Computed values

| Crystal | Symmetry | System | Method | Remark | Result |
|---|---|---|---|---|---|
| InAuPd4 | C2/m, monoclinic | (100) surface, 8.4 Å film | GGA-PBEsol | - | work function 4.76 eV |
| SnLa2Se5 | Pbam, orthorhombic | (100) surface, 4.0 Å film | MACE-MPA-0 (machine-learned potential) | - | surface energy 0.42 J/m2 |
| V2GdO4 | I41/amd, tetragonal | - | GGA-PBEsol | not the ground state | lattice constant a 6.735 Å; lattice constant c 6.779 Å |
| zinc-blende ZnO | - | Ge_Zn, 1 in 16 | GGA-PBEsol | - | substitution energy 1.26 eV |
| BiInCuCo | Pmc21, orthorhombic | (110) surface, 6.4 Å film | r²SCAN | - | work function 4.06 eV |
| Sn2Al3CoLa3 | P-62m, hexagonal | (10-10) surface, 12.8 Å film | GGA-PBEsol | - | surface energy 0.95 J/m2 |
| bcc Cr | - | neutral Cr_i, 32-atom cell, from the pure elements | PET-OMAD-S (machine-learned potential) | - | formation energy 6.35 eV |
| Ru2YGeSi | I4mm, tetragonal | (100) surface, 8.3 Å film | HSE | - | density of states within about 0.2 eV of the Fermi level 0.491 states/eV per atom |
| Ga6RuSr2 | P-3, trigonal | Sn_Ga, 1 in 18 | DFT-LDA | - | density of states within about 0.4 eV of the Fermi level 0.457 states/eV per atom |
| Y6P5As | C2/m, monoclinic | (010) surface, 6.0 Å film | r²SCAN | - | mean distance to the nearest neighbour 2.800 Å; distance between the film's outermost nuclei 4.114 Å; shortest distance between two atoms 2.743 Å |
| Ag2BaSiSTe3 | P1, triclinic | Bi_Te (site 3 of 3), 5.56% Bi | r²SCAN | - | lattice constant a 6.525 Å; lattice constant b 6.869 Å; lattice constant c 6.997 Å; mean distance from the doped site to its 3 nearest neighbours 2.808 Å; change in volume per atom 0.171 % |
| AlGaSeS | P3m1, trigonal | sheet, 4 layers | DFT-LDA | - | cleavage energy 0.17 J/m2 |
| Co4Mo4GeSi3 | C2, monoclinic | Ga_Si (site 1 of 2), 1 in 9 | r²SCAN | - | density of states within about 0.4 eV of the Fermi level 0.669 states/eV per atom |
| Pt3Mg5 | I4/mcm, tetragonal | (101) surface, 11.7 Å film | HSE12s | - | calculated band gap 0.00 eV |
| rock-salt HfN | Fm-3m | Re substituting for Hf, 1 in 16 | r²SCAN | - | substitution energy 4.85 eV |
| Ni2CoW | I4/mmm, tetragonal | - | vdW-DF2 | - | density of states within about 0.2 eV of the Fermi level 0.775 states/eV per atom; mean Fermi velocity 2.782 10⁵ m/s |